DFT results

1. hexagonal La2O3 (space group P-3m1), Zr on La's site next to interstitial H, charge +1, spin 1/2, about C1 symmetry, nucleus: La with 7 O at 2.33 to 2.87 Å and 1 H at 2.69 Å, 2.69 Å from the atom with the most spin: DFT-HSE06 (remark: hardly checked against measurements for such a metal; this charge is never the stable one; the isotropic part lacks core polarization) ¹³⁹La isotropic hyperfine coupling constant 32.2 MHz, anisotropic ¹³⁹La hyperfine coupling constant b (A∥ = a + 2b) 6.95 MHz
2. baddeleyite (ZrO2), complex formed by Zr-site La and a missing O atom, charge +2, spin 1/2, on the O site with 3 Zr at a mean 2.09 Å, about C1 symmetry, nucleus: La with 7 O at 2.24 to 3.00 Å, part of the defect, 3.29 Å from the atom with the most spin: DFT-HSE06 (remark: the isotropic part lacks core polarization) ¹³⁹La isotropic hyperfine coupling constant -6.83 MHz, anisotropic ¹³⁹La hyperfine coupling constant b (A∥ = a + 2b) 0.64 MHz
3. monoclinic HfO2 (space group P21/c), La on Hf's site next to W on Hf's site, charge -1, spin 1, about C1 symmetry, nucleus: La with 7 O at 2.24 to 2.45 Å, part of the defect, 3.36 Å from the atom with the most spin: PBEsol on HSE06 geometries (remark: hardly checked against measurements for such a metal; the isotropic part lacks core polarization) ¹³⁹La isotropic hyperfine coupling constant 6.20 MHz, anisotropic ¹³⁹La hyperfine coupling constant b (A∥ = a + 2b) 0.70 MHz
4. sapphire (Al2O3), complex formed by Al-site Ga and Al-site La, charge -1, spin 1/2, about C1 symmetry, nucleus: La with 10 O at 2.13 to 3.04 Å, part of the defect, 3.31 Å from the atom with the most spin: DFT-HSE06 (remark: this charge is never the stable one; the isotropic part lacks core polarization) ¹³⁹La isotropic hyperfine coupling constant 12.3 MHz, anisotropic ¹³⁹La hyperfine coupling constant b (A∥ = a + 2b) 0.64 MHz